First-principles data

formula, symmetry, functional, remark, energy of mixing from AgZn and CdZn in the Pm-3m structure [meV/atom]
CdAgZn2, #225, GGA-PBEsol, doubtful, -7.725